Sn3Se5Te [R3] by r2SCAN+D3(BJ) → volume 27.4 Å³ per atom